Simulation summary

HfPo [P6_3/mmc]
functional: HISS+SOC
theoretical band gap E_g: 0.00 eV

C5H4N2O3Se2 [P-1]
functional: rVV10
remark: doubtful
directionally averaged hole effective mass (harmonic mean): 2.368 mₑ

MnCo7 [Fm-3m]
functional: LDA+SOC
magnetic moment: 1.24 μB/atom

Mn3Pd4In [I4/mmm]
functional: PBEsol+DMFT
remark: not the ground state
maximum PM-phase persistent d-shell moment: 3.951 μB
largest instantaneous d-shell magnetic moment: 4.036 μB

ordered Mg0.25Zn0.75O [Cm]
functional: PBEsol
remark: doubtful
average high-frequency dielectric constant: 4.377
orientationally averaged refractive index in the long-wavelength limit: 2.092

Ga2Al2As3Sb [P3m1]
functional: GFN1-xTB (tight binding)
bulk modulus B_0: 60 GPa

Mg4RhPdGe2 [P-6m2]
functional: PET-OMat-S (machine-learned potential)
formation energy per atom: -0.46 eV atom⁻¹

Y3ZnGa2 [I4/mmm], +1.5% biaxial strain in the (001) plane
functional: r²SCAN
unit-cell parameter a: 5.110 Å
c lattice constant: 21.07 Å
crystallographic density D_x: 5.691 g/cm^3
average nearest-neighbor distance ⟨d_NN⟩: 3.087 Å
smallest first-neighbour distance of yttrium: 3.081 Å
longest Y–neighbour distance in the first coordination sphere: 3.122 Å